Calculated properties

* Ni3InC (R-3m): rev-vdW-DF2 D(E) averaged from about 0.4 eV below to about 0.4 eV above E_F 0.509 states/eV per atom
* delafossite PdCoO2 (R-3m), Ti substituting for Co, 1 in 7: r²SCAN (remark: doubtful) D(E) averaged from about 0.4 eV below to about 0.4 eV above E_F 0.332 states/eV per atom
* rhombohedral La8AsTe4S3 (R-3m, No. 166), neutral As-on-S antisite defect, simulation box of 32 atoms: r²SCAN D(E) averaged from about 0.4 eV below to about 0.4 eV above E_F 0.453 states/eV per atom
* monoclinic PdNb2S6 (C2/m, No. 12): HSE06+D3(BJ) D(E) averaged from about 0.4 eV below to about 0.4 eV above E_F 0.080 states/eV per atom
* CrB-type YSi (Cmcm): HSE D(E) averaged from about 0.4 eV below to about 0.4 eV above E_F 0.417 states/eV per atom
* ScAl2B6 (P6/mmm), neutral B vacancy, 54-atom cell: HSE D(E) averaged from about 0.4 eV below to about 0.4 eV above E_F 0.149 states/eV per atom
* monoclinic Mg8Pt4Pd2ZnIn (P2/m, No. 10): r2SCAN-L D(E) averaged from about 0.4 eV below to about 0.4 eV above E_F 0.313 states/eV per atom
* rhombohedral Sc8CS4 (R-3m, No. 166), Zr replacing Sc (4-fold site), with 3.12% zirconium: r²SCAN D(E) averaged from about 0.4 eV below to about 0.4 eV above E_F 0.546 states/eV per atom